| Crystal | Case | Theory | In-P Wiberg bond order (bond to the leaving group) | Intrinsic atomic orbital charge on the central In [e] | Intrinsic atomic orbital charge on the leaving P [e] | In-O Wiberg bond order (forming bond) |
|---|---|---|---|---|---|---|
| fourth transition state in the aqueous oxidation of the In-P bond of In(OH)2(H2O)-PH2 (a cluster model of InP) by H2O2 | 2 further explicit waters, etchant at 1 mol/L, multistep oxidation; at this point: In-O forms | ωB97M-V/SMD//B3LYP-D4 | 0.69 | 1.35 | 0.87 | 0.09 |